Relaxed structures from a DFT study of these cases:
- an N dangling bond (backed by three Ga) with added F near the interface of Al2O3 on GaN(0001)
- an N dangling bond (backed by three Ga) near the interface of Al2O3 on GaN(0001)

They can include metastable forms and reference structures, such as a clean host or a free molecule. Learned potentials proposed many of the starting structures, and made any amorphous part.

A periodic cell (Al52FGa75H3N75O79, charge -1, net moment 1 μB), relaxed in r2SCAN:
285
Lattice="11.4785 0 0 -0.4415 11.47 0 -0.3313 -0.3754 23.6772" pbc="T T T"
N 5.638 3.247 0.015
N 2.55 3.985 0.046
N 0.797 10.068 0.034
N 8.764 2.469 0.137
N 7.879 5.506 0.069
N 6.548 0.176 0.236
N 10.965 4.795 0.157
N 4.748 6.264 0.189
N 6.952 8.558 0.167
N 3.9 9.367 0.191
N 1.687 7.051 0.257
N 10.038 7.837 0.308
N 9.153 10.887 0.287
N 0.336 1.682 0.438
Ga 5.162 1.485 0.655
Ga 2.176 2.196 0.678
Ga 7.377 3.747 0.704
Ga 4.315 4.457 0.736
Ga 2.545 10.635 0.734
Ga 10.477 3.027 0.801
Ga 1.264 5.22 0.783
Ga 9.583 6.013 0.83
Ga 6.554 6.749 0.779
Ga 3.482 7.576 0.82
Ga 0.346 8.343 0.836
Ga 5.658 9.835 0.825
Ga 10.966 11.303 0.798
Ga 8.307 0.738 0.853
Ga 8.673 9.088 0.893
N 5.188 1.44 2.666
N 2.12 2.203 2.69
N 7.404 3.732 2.703
N 4.308 4.488 2.716
N 1.237 5.257 2.741
N 6.531 6.786 2.745
N 2.538 10.62 2.71
N 8.289 0.694 2.785
N 10.499 2.98 2.76
N 9.616 6.018 2.778
N 3.437 7.562 2.762
N 0.355 8.323 2.775
N 8.718 9.091 2.818
N 5.646 9.856 2.768
N 10.95 11.358 2.758
Ga 3.436 0.933 3.339
Ga 5.639 3.213 3.33
Ga 6.505 0.187 3.367
Ga 0.36 1.692 3.355
Ga 8.725 2.483 3.389
Ga 2.554 3.973 3.364
Ga 10.953 4.756 3.398
Ga 7.841 5.501 3.376
Ga 4.761 6.268 3.357
Ga 1.675 7.036 3.392
Ga 10.058 7.807 3.399
Ga 6.95 8.568 3.41
Ga 3.866 9.357 3.371
Ga 0.8 10.104 3.405
Ga 9.174 10.882 3.406
N 6.514 0.178 5.322
N 3.421 0.93 5.307
N 0.343 1.686 5.322
N 8.735 2.465 5.345
N 5.64 3.22 5.299
N 2.537 3.979 5.329
N 7.844 5.514 5.329
N 4.755 6.285 5.317
N 1.66 7.036 5.346
N 3.862 9.351 5.327
N 10.941 4.747 5.354
N 10.057 7.805 5.35
N 6.96 8.583 5.355
N 0.781 10.098 5.351
N 9.178 10.876 5.356
Ga 5.182 1.444 5.95
Ga 4.312 4.495 5.93
Ga 11.387 -0.09 5.993
Ga 8.282 0.676 5.97
Ga 2.1 2.194 5.974
Ga 10.507 2.957 5.983
Ga 7.399 3.733 5.962
Ga 1.223 5.255 5.995
Ga 9.607 6.02 5.975
Ga 6.523 6.792 5.959
Ga 3.428 7.561 5.954
Ga 0.341 8.314 5.992
Ga 8.738 9.086 5.981
Ga 5.628 9.866 5.961
Ga 2.541 10.624 5.975
N -0.083 -0.105 7.949
N 8.284 0.663 7.922
N 5.167 1.445 7.898
N 2.087 2.192 7.938
N 10.51 2.945 7.945
N 7.403 3.734 7.914
N 4.306 4.506 7.876
N 9.598 6.015 7.925
N 6.53 6.809 7.905
N 3.418 7.566 7.905
N 0.338 8.304 7.944
N 8.754 9.083 7.931
N 5.622 9.877 7.909
N 2.524 10.621 7.923
N 1.208 5.254 7.966
Ga 8.728 2.446 8.548
Ga 5.622 3.227 8.513
Ga 2.562 3.972 8.543
Ga 4.758 6.293 8.498
Ga 6.965 8.613 8.525
Ga 3.855 9.358 8.543
Ga 6.502 0.197 8.559
Ga 3.414 0.922 8.582
Ga 0.337 1.66 8.629
Ga 10.895 4.742 8.585
Ga 7.832 5.524 8.568
Ga 1.668 7.049 8.581
Ga 10.056 7.782 8.592
Ga 0.782 10.075 8.614
Ga 9.185 10.872 8.582
N 5.612 3.247 10.441
N 4.767 6.313 10.424
N 6.475 0.248 10.503
N 3.388 0.913 10.534
N 8.726 2.447 10.485
N 2.587 3.969 10.502
N 7.799 5.531 10.53
N 10.055 7.748 10.543
N 6.969 8.666 10.457
N 3.841 9.371 10.48
N 9.204 10.878 10.524
N 0.327 1.624 10.622
N 10.861 4.737 10.558
N 1.685 7.022 10.563
N 0.789 10.009 10.573
Ga 1.21 5.209 11.008
Ga 10.462 2.921 11.148
Ga 7.376 3.714 11.053
Ga 4.359 4.55 11.081
Ga 6.496 6.87 11.083
Ga 3.475 7.587 11.089
Ga 8.757 9.104 11.099
Ga 5.613 9.928 11.078
Ga 8.268 0.661 11.181
Ga 5.131 1.51 11.172
Ga 2.108 2.2 11.185
Ga 2.522 10.602 11.213
Ga 9.523 6.018 11.286
Ga 0.325 8.23 11.262
Ga -0.525 11.256 11.3
H 8.3 0.587 12.711
O 1.083 5.016 12.836
O 6.553 7.394 12.845
O 7.287 3.355 12.87
O 4.745 4.765 12.935
O 3.865 7.531 12.891
O 9.044 8.953 12.923
O 5.291 10.042 12.886
O 4.763 1.907 12.956
O 1.832 2.438 13.01
O 10.38 3.002 13.083
O 9.023 6.133 13.137
O -0.272 10.666 13.081
O 2.517 10.822 13.087
O 0.207 7.824 13.153
Al 8.113 7.668 13.679
Al 5.58 3.286 13.761
Al 0.511 3.568 13.784
Al 5.268 8.433 13.819
Al 8.702 2.91 13.888
Al 4.033 6.09 13.909
Al 0.839 6.366 13.944
Al 4.113 10.961 13.972
Al 10.537 9.183 14.084
Al 1.092 11.091 14.314
Al 2.845 2.354 14.487
O 8.617 1.33 14.727
O 2.436 6.167 14.749
O 6.935 8.652 14.848
O -0.276 5.239 14.856
Al 9.354 5.751 14.92
O 4.117 3.526 15.016
O 4.24 9.467 14.986
O 5.525 0.499 15.05
O 0.388 0.771 15.133
O 5.058 6.886 15.071
O 9.621 7.65 15.091
O 3.063 0.702 15.19
O 6.652 2.989 15.223
O 8.952 4.044 15.164
O 0.668 9.563 15.22
O 9.408 10.271 15.209
O 1.379 3.109 15.311
Al 10.122 0.53 15.353
Al 7.014 1.193 15.616
O 7.519 5.982 15.63
Al 7.93 9.67 15.939
Al 6.477 7.346 16.13
Al 7.442 4.256 16.258
Al 4.482 0.858 16.55
Al 2.456 6.506 16.491
Al 0.623 1.988 16.603
O 7.241 11.117 16.582
Al 4.298 3.941 16.741
Al -0.129 5.157 16.673
Al 4.072 9.201 16.679
O 10.284 1.589 16.754
O 0.737 6.675 16.804
O 2.64 8.211 16.808
O 9.726 5.863 16.929
Al 0.936 8.935 16.863
Al 9.57 7.644 17.023
O 7.926 8.293 17.071
O 6.153 1.475 17.236
O 5.894 4.577 17.308
O 3.805 2.362 17.369
O 3.169 5.19 17.416
O 5.323 8.085 17.364
O 10.703 8.932 17.422
O 0.147 3.638 17.497
O 3.981 10.775 17.504
O 8.481 3.86 17.755
O 1.417 1.217 17.951
Al 9.516 2.483 18.028
Al 7.136 0.386 18.109
O 1.514 9.754 18.418
Al 9.042 5.406 18.672
O 8.508 1.194 18.763
O 9.647 7.252 18.985
Al 1.524 -0.087 19.114
Al 3.524 2.361 19.138
Al 5.927 4.705 19.128
Al 5.045 7.7 19.076
Al 10.245 9.321 19.115
O 10.687 5.019 19.332
O 5.889 10.833 19.293
O -0.653 11.022 19.315
Al 0.324 3.537 19.383
O 2.203 3.585 19.421
Al 2.913 5.304 19.426
O 4.639 6.021 19.394
O 1.64 6.614 19.427
O 8.656 10.133 19.377
Al 4.067 10.67 19.429
O 10.57 2.255 19.468
O 3.719 8.821 19.451
O 3.35 0.62 19.586
O 4.991 3.304 19.635
Al 9.891 0.544 19.698
O 7.537 5.254 19.696
Al 1.917 8.43 19.663
Al -0.237 6.673 19.819
Al 7.091 9.715 19.896
O 6.467 8.125 19.955
O 0.083 8.479 20.078
O 1.228 10.908 21
O 0.529 3.924 21.221
O 3.067 5.074 21.298
O 3.926 10.629 21.338
O 9.358 0.65 21.428
O 6.822 2.1 21.361
O 3.691 2.308 21.485
O 10.708 6.351 21.546
O 2.025 8.475 21.507
Al 3.011 0.538 21.65
Al 5.357 2.969 21.591
O 8.978 3.899 21.596
O 5.83 4.801 21.587
F 1.476 1.739 21.738
Al 7.605 5.155 21.661
O 7.983 6.941 21.744
O 7.234 9.773 21.664
Al 2.207 3.463 21.774
O 4.81 7.633 21.759
O 10.011 9.255 21.753
Al 0.48 9.492 21.753
Al 8.418 2.16 21.928
Al 6.596 8.084 21.902
Al 10.601 4.583 21.967
Al 4.456 5.878 22.002
Al 3.624 8.999 22
Al 8.773 10.492 22.139
Al 9.582 7.548 22.161
H 6.247 -0.234 22.892
H 1.376 6.712 22.913
N 3.096 0.515 23.657

A periodic cell (Al52FGa75H3N75O79), relaxed in r2SCAN:
285
Lattice="11.4785 0 0 -0.4415 11.47 0 -0.3313 -0.3754 23.6772" pbc="T T T"
N 5.647 3.243 0.022
N 2.559 3.981 0.04
N 0.802 10.066 0.04
N 8.777 2.467 0.149
N 7.888 5.503 0.078
N 6.555 0.174 0.238
N 10.972 4.785 0.167
N 4.755 6.26 0.191
N 6.96 8.555 0.17
N 3.907 9.364 0.188
N 1.693 7.048 0.257
N 10.044 7.831 0.313
N 9.16 10.887 0.292
N 0.343 1.678 0.467
Ga 2.161 2.187 0.642
Ga 5.165 1.482 0.65
Ga 7.387 3.746 0.707
Ga 4.32 4.453 0.733
Ga 2.551 10.63 0.723
Ga 10.506 3.006 0.811
Ga 1.272 5.217 0.778
Ga 9.592 6.008 0.834
Ga 6.561 6.746 0.779
Ga 3.488 7.574 0.814
Ga 0.351 8.342 0.834
Ga 5.665 9.832 0.821
Ga 10.977 11.321 0.785
Ga 8.314 0.735 0.854
Ga 8.681 9.086 0.892
N 5.187 1.439 2.665
N 2.118 2.201 2.694
N 7.401 3.732 2.707
N 4.307 4.487 2.716
N 1.238 5.257 2.741
N 6.532 6.785 2.746
N 2.541 10.618 2.706
N 8.288 0.695 2.789
N 10.495 2.982 2.787
N 9.617 6.021 2.783
N 3.439 7.561 2.76
N 0.357 8.321 2.775
N 8.719 9.091 2.82
N 5.647 9.856 2.767
N 10.949 11.355 2.768
Ga 3.442 0.924 3.331
Ga 5.638 3.212 3.33
Ga 6.507 0.184 3.367
Ga 0.357 1.689 3.352
Ga 8.721 2.484 3.394
Ga 2.553 3.975 3.361
Ga 10.953 4.761 3.402
Ga 7.844 5.5 3.379
Ga 4.763 6.267 3.355
Ga 1.679 7.035 3.391
Ga 10.059 7.808 3.4
Ga 6.952 8.566 3.409
Ga 3.871 9.353 3.367
Ga 0.807 10.097 3.4
Ga 9.171 10.88 3.406
N 6.51 0.181 5.321
N 3.417 0.934 5.3
N 0.34 1.687 5.325
N 5.636 3.224 5.299
N 2.533 3.98 5.328
N 7.841 5.517 5.331
N 4.751 6.288 5.315
N 1.657 7.038 5.344
N 3.858 9.354 5.323
N 0.776 10.101 5.347
N 8.73 2.469 5.351
N 10.938 4.75 5.358
N 10.054 7.808 5.351
N 6.956 8.586 5.354
N 9.174 10.879 5.357
Ga 5.179 1.449 5.948
Ga 4.309 4.499 5.93
Ga 11.382 -0.088 5.996
Ga 8.277 0.678 5.972
Ga 2.095 2.198 5.977
Ga 10.504 2.961 5.987
Ga 7.395 3.739 5.966
Ga 1.221 5.26 5.997
Ga 9.603 6.025 5.979
Ga 6.519 6.795 5.961
Ga 3.424 7.564 5.955
Ga 0.336 8.315 5.992
Ga 8.734 9.088 5.982
Ga 5.624 9.868 5.961
Ga 2.537 10.626 5.972
N -0.088 -0.102 7.949
N 8.279 0.667 7.922
N 5.161 1.449 7.895
N 2.083 2.196 7.937
N 10.505 2.949 7.946
N 7.398 3.738 7.916
N 4.3 4.51 7.874
N 9.593 6.019 7.926
N 6.525 6.814 7.905
N 3.414 7.57 7.904
N 0.334 8.308 7.942
N 8.749 9.088 7.93
N 5.618 9.881 7.907
N 2.519 10.625 7.918
N 1.204 5.257 7.964
Ga 5.617 3.231 8.516
Ga 2.558 3.976 8.547
Ga 4.754 6.297 8.502
Ga 6.961 8.616 8.528
Ga 3.851 9.36 8.544
Ga 6.497 0.199 8.559
Ga 3.409 0.925 8.585
Ga 0.333 1.663 8.634
Ga 8.725 2.45 8.551
Ga 10.89 4.746 8.59
Ga 7.829 5.529 8.572
Ga 1.664 7.053 8.584
Ga 10.053 7.786 8.596
Ga 0.778 10.077 8.618
Ga 9.182 10.874 8.585
N 5.607 3.252 10.44
N 4.762 6.317 10.424
N 6.469 0.254 10.501
N 3.383 0.917 10.532
N 8.722 2.451 10.487
N 2.583 3.974 10.501
N 7.795 5.536 10.531
N 10.051 7.753 10.543
N 6.964 8.672 10.456
N 3.836 9.376 10.478
N 9.198 10.884 10.526
N 0.323 1.628 10.621
N 10.857 4.742 10.558
N 1.681 7.027 10.561
N 0.785 10.013 10.572
Ga 1.206 5.214 11.012
Ga 7.371 3.72 11.057
Ga 4.354 4.554 11.089
Ga 6.491 6.873 11.087
Ga 3.47 7.591 11.093
Ga 8.752 9.107 11.105
Ga 5.607 9.931 11.081
Ga 8.263 0.666 11.179
Ga 5.124 1.516 11.176
Ga 2.103 2.205 11.187
Ga 10.459 2.927 11.154
Ga 2.516 10.606 11.218
Ga 9.52 6.023 11.292
Ga 0.321 8.234 11.269
Ga -0.528 11.26 11.306
H 8.284 0.587 12.712
O 1.082 5.022 12.836
O 6.554 7.4 12.845
O 7.282 3.356 12.869
O 4.739 4.765 12.94
O 3.865 7.536 12.89
O 9.043 8.956 12.924
O 5.289 10.048 12.885
O 4.756 1.912 12.955
O 1.828 2.443 13.008
O 10.375 3.008 13.082
O 9.023 6.133 13.138
O -0.272 10.666 13.08
O 2.515 10.826 13.087
O 0.207 7.825 13.153
Al 8.114 7.669 13.685
Al 5.577 3.286 13.768
Al 0.508 3.575 13.787
Al 5.27 8.438 13.822
Al 8.696 2.915 13.892
Al 4.033 6.097 13.912
Al 0.841 6.37 13.949
Al 4.109 10.964 13.977
Al 10.538 9.184 14.09
Al 1.09 11.092 14.319
Al 2.844 2.352 14.483
O 8.616 1.325 14.715
O 2.44 6.165 14.752
O 6.937 8.655 14.85
O -0.273 5.239 14.858
Al 9.358 5.752 14.923
O 4.121 3.512 15.027
O 4.242 9.47 14.986
O 5.521 0.505 15.051
O 0.384 0.777 15.125
O 5.061 6.891 15.07
O 9.623 7.651 15.09
O 3.06 0.701 15.192
O 6.662 2.988 15.219
O 8.956 4.045 15.167
O 0.668 9.562 15.221
O 9.409 10.272 15.21
O 1.381 3.112 15.308
Al 10.12 0.532 15.35
Al 7.013 1.192 15.616
O 7.523 5.985 15.631
Al 7.932 9.673 15.942
Al 6.481 7.348 16.132
Al 7.445 4.258 16.258
Al 2.461 6.506 16.494
Al 4.479 0.86 16.555
Al 0.619 1.995 16.591
O 7.242 11.123 16.582
O 10.279 1.603 16.745
Al 4.293 3.933 16.75
Al -0.122 5.161 16.677
Al 4.076 9.2 16.679
O 0.741 6.682 16.8
O 2.647 8.21 16.808
O 9.731 5.864 16.93
Al 0.938 8.926 16.863
Al 9.572 7.645 17.024
O 7.929 8.296 17.073
O 6.151 1.478 17.236
O 5.892 4.575 17.303
O 3.799 2.357 17.396
O 3.167 5.188 17.424
O 5.326 8.085 17.367
O 10.706 8.931 17.422
O 0.17 3.643 17.499
O 3.983 10.773 17.506
O 8.48 3.862 17.757
O 1.4 1.192 17.932
Al 9.51 2.481 18.032
Al 7.134 0.389 18.109
O 1.519 9.744 18.421
Al 9.049 5.407 18.671
O 8.509 1.191 18.768
O 9.651 7.251 18.989
Al 1.53 -0.098 19.114
Al 5.942 4.708 19.117
Al 5.053 7.698 19.077
Al 10.25 9.317 19.115
Al 3.56 2.363 19.177
O 10.692 5.016 19.334
O 5.891 10.833 19.295
O -0.646 11.019 19.316
Al 0.329 3.535 19.383
O 2.219 3.575 19.442
Al 2.917 5.306 19.423
O 4.65 6.016 19.397
O 1.642 6.61 19.429
O 8.664 10.133 19.389
Al 4.07 10.664 19.425
O 10.576 2.252 19.463
O 3.724 8.815 19.462
O 3.345 0.614 19.582
O 5.032 3.298 19.643
Al 9.896 0.541 19.699
O 7.545 5.255 19.7
Al 1.92 8.424 19.665
Al -0.234 6.67 19.823
Al 7.095 9.718 19.9
O 6.473 8.126 19.959
O 0.085 8.476 20.084
O 1.234 10.899 21.002
O 0.534 3.921 21.223
O 3.077 5.074 21.299
O 3.931 10.629 21.337
O 9.369 0.648 21.432
O 6.839 2.086 21.385
O 3.714 2.303 21.468
O 2.029 8.467 21.512
Al 3.019 0.53 21.639
Al 5.379 2.968 21.587
O 8.986 3.896 21.603
O 5.842 4.797 21.602
O 10.714 6.345 21.552
F 1.501 1.738 21.716
Al 7.616 5.153 21.653
O 7.238 9.773 21.67
Al 2.218 3.463 21.751
O 7.989 6.936 21.751
O 4.819 7.629 21.764
O 10.018 9.25 21.764
Al 0.483 9.485 21.753
Al 8.439 2.156 21.935
Al 6.603 8.082 21.899
Al 10.608 4.577 21.971
Al 4.467 5.876 21.999
Al 3.631 8.995 21.991
Al 8.781 10.489 22.139
Al 9.589 7.543 22.163
H 6.258 -0.234 22.893
H 1.381 6.71 22.913
N 3.102 0.513 23.654

A periodic cell (Al52FGa75H3N75O79), relaxed in r2SCAN:
285
Lattice="11.4785 0 0 -0.4415 11.47 0 -0.3313 -0.3754 23.6772" pbc="T T T"
N 0.835 10.016 0.047
N 8.643 2.489 0.122
N 2.494 3.992 0.077
N 10.908 4.885 0.141
N 7.838 5.516 0.051
N 6.562 0.164 0.235
N 4.736 6.259 0.174
N 6.962 8.56 0.154
N 3.919 9.344 0.188
N 1.686 7.033 0.257
N 10.034 7.877 0.291
N 9.158 10.917 0.28
Ga 5.189 1.472 0.678
Ga 2.235 2.163 0.673
Ga 7.273 3.772 0.68
Ga 2.567 10.603 0.746
Ga 10.217 3.254 0.83
Ga 4.28 4.469 0.755
Ga 1.209 5.232 0.813
Ga 9.529 6.091 0.815
Ga 6.534 6.766 0.78
Ga 3.475 7.567 0.821
Ga 0.352 8.325 0.842
Ga 5.669 9.828 0.828
Ga 10.986 11.261 0.776
Ga 8.301 0.742 0.864
Ga 8.672 9.114 0.888
N 5.191 1.444 2.67
N 2.121 2.202 2.658
N 10.489 2.981 2.698
N 7.383 3.74 2.683
N 4.297 4.492 2.718
N 6.519 6.794 2.739
N 2.542 10.618 2.712
N 10.949 11.361 2.73
N 8.286 0.695 2.787
N 1.22 5.26 2.752
N 9.598 6.027 2.763
N 3.43 7.562 2.76
N 0.349 8.321 2.777
N 8.716 9.099 2.811
N 5.645 9.858 2.766
Ga 3.434 0.932 3.34
Ga 0.361 1.687 3.314
Ga 5.628 3.217 3.342
Ga 6.504 0.184 3.376
Ga 8.702 2.483 3.386
Ga 2.542 3.971 3.364
Ga 10.938 4.77 3.4
Ga 7.826 5.508 3.372
Ga 4.754 6.274 3.365
Ga 1.67 7.042 3.403
Ga 10.051 7.814 3.402
Ga 6.95 8.573 3.412
Ga 3.868 9.355 3.377
Ga 0.797 10.107 3.401
Ga 9.179 10.887 3.404
N 6.514 0.181 5.323
N 3.42 0.934 5.301
N 0.339 1.695 5.286
N 8.734 2.472 5.331
N 5.637 3.224 5.3
N 2.534 3.981 5.321
N 10.934 4.749 5.343
N 7.841 5.517 5.321
N 4.753 6.288 5.317
N 1.659 7.039 5.348
N 10.056 7.809 5.348
N 3.864 9.354 5.327
N 0.78 10.104 5.344
N 9.18 10.882 5.35
N 6.962 8.588 5.353
Ga 4.308 4.498 5.932
Ga 11.388 -0.081 5.985
Ga 8.283 0.679 5.969
Ga 5.18 1.446 5.953
Ga 2.095 2.197 5.966
Ga 10.507 2.958 5.977
Ga 7.399 3.739 5.962
Ga 1.221 5.258 5.993
Ga 9.603 6.025 5.974
Ga 6.523 6.796 5.958
Ga 3.427 7.565 5.957
Ga 0.34 8.321 5.992
Ga 8.74 9.093 5.982
Ga 5.63 9.869 5.966
Ga 2.541 10.627 5.975
N -0.078 -0.096 7.941
N 8.288 0.668 7.919
N 5.17 1.449 7.897
N 2.09 2.196 7.928
N 10.515 2.949 7.936
N 7.41 3.737 7.908
N 4.309 4.509 7.874
N 9.603 6.018 7.92
N 6.537 6.813 7.9
N 3.422 7.571 7.903
N 0.343 8.31 7.943
N 8.761 9.09 7.929
N 5.628 9.882 7.911
N 2.528 10.626 7.922
N 1.212 5.257 7.96
Ga 8.735 2.45 8.546
Ga 5.629 3.231 8.51
Ga 2.566 3.974 8.541
Ga 4.764 6.299 8.493
Ga 6.973 8.617 8.522
Ga 3.859 9.362 8.542
Ga 6.506 0.203 8.562
Ga 3.417 0.929 8.581
Ga 0.344 1.666 8.628
Ga 10.9 4.745 8.582
Ga 7.838 5.527 8.564
Ga 1.673 7.054 8.578
Ga 10.061 7.786 8.589
Ga 0.785 10.082 8.611
Ga 9.192 10.879 8.58
N 5.628 3.251 10.436
N 4.777 6.321 10.413
N 6.482 0.253 10.509
N 3.396 0.922 10.535
N 8.739 2.451 10.482
N 2.598 3.973 10.5
N 7.811 5.533 10.524
N 10.065 7.751 10.54
N 6.984 8.668 10.452
N 3.85 9.374 10.479
N 9.214 10.886 10.526
N 0.341 1.632 10.621
N 10.873 4.742 10.555
N 1.695 7.027 10.56
N 0.796 10.017 10.574
Ga 1.222 5.213 11.003
Ga 10.475 2.926 11.146
Ga 7.39 3.717 11.052
Ga 4.374 4.557 11.069
Ga 6.506 6.87 11.075
Ga 3.486 7.588 11.088
Ga 8.77 9.11 11.094
Ga 5.627 9.925 11.066
Ga 8.277 0.668 11.182
Ga 5.137 1.521 11.176
Ga 2.119 2.209 11.193
Ga 2.534 10.608 11.204
Ga 9.533 6.019 11.278
Ga 0.336 8.235 11.253
Ga -0.513 11.268 11.3
H 8.313 0.609 12.715
O 1.107 5.025 12.834
O 6.582 7.39 12.836
O 7.318 3.361 12.873
O 4.785 4.787 12.908
O 3.883 7.516 12.887
O 9.074 8.964 12.921
O 5.326 10.012 12.878
O 4.762 1.951 12.953
O 1.839 2.445 13.028
O 10.404 3.003 13.083
O 9.035 6.132 13.135
O -0.25 10.706 13.093
O 2.552 10.825 13.082
O 0.224 7.846 13.155
Al 5.61 3.316 13.745
Al 8.141 7.674 13.664
Al 0.527 3.583 13.791
Al 5.294 8.4 13.807
Al 8.735 2.907 13.887
Al 4.039 6.073 13.911
Al 0.846 6.377 13.934
Al 4.154 10.915 13.949
Al 10.57 9.197 14.072
Al 1.136 11.119 14.303
Al 2.881 2.384 14.487
O 2.438 6.193 14.749
O 8.671 1.336 14.752
O -0.276 5.234 14.832
O 6.966 8.631 14.849
Al 9.35 5.742 14.916
O 5.56 0.477 15.005
O 4.131 3.605 14.983
O 4.253 9.434 14.974
O 5.083 6.867 15.062
O 9.646 7.633 15.098
O 3.084 0.724 15.19
O 0.445 0.769 15.187
O 6.66 2.982 15.224
O 8.977 4.027 15.18
O 0.712 9.599 15.22
O 9.449 10.254 15.215
O 1.393 3.13 15.342
Al 10.166 0.509 15.372
Al 7.043 1.18 15.592
O 7.531 5.952 15.652
Al 7.964 9.65 15.936
Al 6.503 7.329 16.124
Al 7.461 4.23 16.283
Al 4.523 0.843 16.497
Al 2.441 6.502 16.493
Al 0.655 1.992 16.632
Al -0.142 5.104 16.638
O 7.266 11.102 16.558
Al 4.34 3.967 16.713
Al 4.083 9.171 16.664
O 10.35 1.484 16.826
O 2.615 8.218 16.835
O 0.75 6.565 16.86
Al 0.975 9.048 16.874
O 9.737 5.841 16.953
Al 9.612 7.625 17.026
O 7.964 8.283 17.078
O 6.162 1.449 17.208
O 3.822 2.369 17.259
O 5.918 4.529 17.359
O 3.217 5.211 17.404
O 5.337 8.063 17.35
O 10.758 8.916 17.428
O 0.038 3.591 17.503
O 3.997 10.762 17.463
O 8.506 3.837 17.767
Al 9.563 2.475 18.019
Al 7.157 0.372 18.079
O 1.543 1.393 18.112
O 1.55 9.835 18.449
O 8.508 1.2 18.739
Al 9.049 5.379 18.691
Al 3.27 2.307 18.936
O 9.683 7.234 18.997
Al 5.073 7.682 19.062
Al 10.284 9.336 19.107
Al 1.553 -0.04 19.194
Al 5.88 4.639 19.186
O 2.132 3.676 19.348
O 5.924 10.8 19.256
O -0.624 11.051 19.301
Al 0.304 3.509 19.389
O 10.688 4.984 19.436
Al 2.924 5.318 19.374
O 4.641 6.015 19.411
O 1.662 6.64 19.446
O 3.748 8.817 19.422
O 8.69 10.131 19.352
Al 4.111 10.658 19.367
O 10.568 2.226 19.495
O 3.423 0.607 19.591
Al 1.943 8.447 19.648
Al 9.868 0.528 19.683
O 4.786 3.281 19.661
O 7.522 5.211 19.703
Al -0.21 6.683 19.817
O 6.499 8.098 19.938
Al 7.127 9.687 19.867
O 0.11 8.512 20.076
O 1.204 11.115 21.081
O 6.703 2.097 21.338
O 0.533 3.715 21.291
O 3.046 5.131 21.304
O 3.998 10.608 21.325
O 9.248 0.634 21.383
Al 5.207 2.944 21.533
O 5.796 4.771 21.536
O 2.048 8.606 21.474
O 3.384 2.278 21.561
O 8.947 3.866 21.599
Al 7.588 5.138 21.643
O 10.768 6.342 21.557
O 7.256 9.748 21.64
Al 3.171 0.44 21.676
O 8.02 6.922 21.732
O 4.836 7.632 21.746
O 10.037 9.286 21.75
Al 0.494 9.584 21.773
Al 8.318 2.139 21.893
Al 2.216 3.641 21.857
Al 10.589 4.548 21.922
Al 6.63 8.07 21.888
Al 4.471 5.893 21.989
Al 3.667 8.991 22.006
Al 9.622 7.554 22.139
Al 8.769 10.499 22.134
H 6.26 -0.24 22.891
H 1.351 6.695 22.914
F 10.886 1.941 23.102
N 0.427 0.886 23.535
N 3.168 0.467 23.656
N 5.219 2.869 23.651
